DFT results

With RPBE, we obtain for the Y2FeC4 (110) surface in Ibam, #72 (slab: large) a DFT-RPBE adsorption energy E_ads of O of -2.215 eV.
Calculations on the TiTa3B4 (001) surface in Pmm2, #25 with RPBE yield a DFT-RPBE adsorption energy E_ads of O of -2.03 eV.